Crystal	Space group	Functional	Remark	Calculated band gap [eV]
CdMnSe2	Pmm2	GW (G₀W₀@HSE06)	not the ground state	1.5